DFT results

r2SCAN run on trigonal zirconium niobium tin carbide ZrNbSnC (space group P3̄m1, trigonal) finished: reflectance (450 nm) = 47 %, reflectance (550 nm) = 46 %, reflectance (633 nm) = 49 %, reflectance (650 nm) = 49 %
r2SCAN+rVV10 run on tetragonal ordered Ta₄.₅Nb₀.₅Se₀.₅S₁.₅ (space group P4mm, tetragonal) finished: permittivity at 633 nm (ε1) = -0.62, permittivity at 633 nm (ε2) = 22
r2SCAN shifted to the HSE06 gap run on orthorhombic barium uranium nitride Ba₃UN₄ (space group Fmm2, orthorhombic) finished: refractive index at 589 nm (along a) = 2.79, refractive index at 589 nm (along b) = 2.86, refractive index at 589 nm (along c) = 2.73
r2SCAN run on tetragonal strontium zirconium rhodium antimonide Sr₂ZrRh₄Sb₃ (space group P4̄m2, tetragonal) finished: elastic constant (C11) = 150 GPa, elastic constant (C12) = 73.7 GPa, elastic constant (C13) = 93.7 GPa, elastic constant (C33) = 153 GPa, elastic constant (C44) = 35.1 GPa, elastic constant (C66) = 49.3 GPa
r2SCAN run on hexagonal Y₄GaN₂S (space group P6̄m2, hexagonal) finished: nearest neighbours (Y–N) = 2.41 Å, nearest neighbours (Y–S) = 2.80 Å, nearest neighbours (Y–Ga) = 3.06 Å
r2SCAN+U+rVV10 run on RbTlCo2Br8 (space group P-1) finished: theoretical band gap = 1.03 eV
r2SCAN run on W3Ru3Pt2 (space group Pmmm) finished: states at the Fermi level = 0.60 per eV per atom
r2SCAN+rVV10 run on K5PPo (space group P4/mmm) finished: mean Bader charge (K) = 0.72 e, mean Bader charge (P) = -2.06 e, mean Bader charge (Po) = -1.55 e